Calculated properties

Formula; Case; Functional; Remark; Result
clean (110) surface of molybdenum; "surface Mo atom (bonded to 10 Mo, and to N and Si of the adsorbate; 0.1 Å above the adsorbate-free surface's top heavy atom) beside reacted SiH3(NEt2) (split into C4H11NSi (on Mo) and 2 × H (on Mo)), coverage 0.89 per nm²"; r²SCAN ΔSCF on r²SCAN+rVV10 geometries; "its lab check passed, but had no case like this; other products may be lower"; "core-level Mo 3d5/2 binding energy (from the Fermi level, calibrated to one measured line) 227.88 eV; core-level Mo 3d5/2 binding-energy shift (relative to the substrate's own line) -0.01 eV; initial-state part of the Mo 3d5/2 shift (relative to the substrate's own line) 0.09 eV; final-state (screening) part of the Mo 3d5/2 shift (relative to the substrate's own line) -0.10 eV"
bare C54-TiSi2(001); Mo atom (bonded to 6 C) of intact adsorbed Mo(CO)6, coverage 0.64 per nm²; RPBE ΔSCF on r²SCAN+rVV10 geometries; "its lab check passed, but had no case like this; the thin slab distorts; the surface is metastable, as it has a lower form; its calibration, in a metal, may not carry over; at best metastable, as a reacted form is lower; less sure for a transition metal in a compound"; core-level Mo 3d5/2 binding energy (from the Fermi level, calibrated to one measured line) 227.98 eV
Mo(110)/a-SiO2/Mo(110) MIM structure with 1.8 added oxygen atoms per nm²; "Mo atom (bonded to 1 N at 2.14 Å, 8 Mo at 2.58 to 3.19 Å and 1 Si at 2.58 Å; bonded to the added N; in the electrode's outer plane) at N on O's site (1.5 Å outside the electrode's outer plane) in a stack"; r²SCAN ΔSCF; "atoms' shifts narrowly missed their lab check; one small model of the interface; the stack has a lower, rebuilt form"; "core-level Mo 3d5/2 binding energy (from the Fermi level, calibrated to one measured line) 227.85 eV; core-level Mo 3d binding-energy shift (relative to the mean line inside the electrode without the defect) -0.22 eV"
clean (111) surface of platinum; Mo atom (bonded to 2 O and 2 Cl, and to 2 Pt of the surface) of intact adsorbed MoO2Cl2, coverage 0.94 per nm²; RPBE ΔSCF on r²SCAN+rVV10 geometries; "its lab check passed, but had no case like this; partly dissociated, with a bond stretched by over 18%; its calibration, in a metal, may not carry over; less sure for a transition metal in a compound"; core-level Mo 3d5/2 binding energy (from the Fermi level, calibrated to one measured line) 229.62 eV
Mo(110)/a-Al2O3/Mo(110) MIM structure with 6.2 added oxygen atoms per nm²; "Mo atom (bonded to 10 Mo at 2.58 to 3.23 Å and 1 Ti at 3.02 Å; bonded to the added Ti; in the electrode's outer plane) at Ti on Al's site (2.3 Å into the amorphous Al2O3 from the electrode's outer plane) in a stack"; PBEsol ΔSCF on r²SCAN geometries; "atoms' shifts narrowly missed their lab check; one small model of the interface; the stack has a lower, rebuilt form; includes a wider rearrangement of the stack; atoms move off their sites"; "core-level Mo 3d5/2 binding energy (from the Fermi level, calibrated to one measured line) 227.96 eV; core-level Mo 3d binding-energy shift (relative to the mean line inside the electrode without the defect) -0.17 eV; initial-state part of the Mo 3d shift (relative to the mean line inside the electrode without the defect) -0.08 eV; final-state (screening) part of the Mo 3d shift (relative to the mean line inside the electrode without the defect) -0.09 eV"
fluorinated m-HfO2(001) with 7.6 bridging F/nm²; Mo atom (bonded to 6 C) of intact adsorbed Mo(CO)6, coverage 0.95 per nm²; HSE06 ΔSCF on r²SCAN+rVV10 geometries; "its lab check passed, but had no case like this; one of several forms of this termination; the surface is metastable, as it has a lower form; its calibration, in a metal, may not carry over; less sure for a transition metal in a compound"; core-level Mo 3d5/2 binding energy (from the vacuum level of the adsorbate-free surface, calibrated to one measured line) 235.00 eV